Calculations on CsHS in I4mm with DFT (r2SCAN) yield a V/N of 33.8 Å³ per atom.